Simulation summary

r2SCAN on r2SCAN+rVV10 geometries predicts that intact adsorbed EtSH on InGaZnO$_{4}$ (amorphous, bare surface) (coverage = 0.86/nm2) (remark: one small patch, and a learned potential made the glass; at best metastable, as a reacted form is lower) has an adsorption-induced vacuum level shift ΔE$_{vac}$ (relative to the surface without adsorbate) of -0.55 eV.